PBEsol predicts that Pb3Ba3P4S16 in No. 12 has an average nearest-neighbor distance at the 4-coordinate P site of 2.048 angstrom. r2SCAN predicts that GaAl3P4 in Cc has an average nearest-neighbor distance at the 4-coordinate P site of 2.368 angstrom. LDA predicts that indium gallium aluminum phosphide (InGa2AlP4) in No. 8 has an average nearest-neighbor distance at the 4-coordinate P site of 2.391 angstrom. r2SCAN predicts that AlIn7P6Sb2 in No. 6 has an average nearest-neighbor distance at the 4-coordinate P site of 2.565 angstrom. PBE predicts that indium gallium aluminum phosphide (In2GaAl3P6) in No. 8 has an average nearest-neighbor distance at the 4-coordinate P site of 2.449 angstrom. PBE gives Ga5AlN5P in Cm an average nearest-neighbor distance at the 4-coordinate P site of 2.244 angstrom.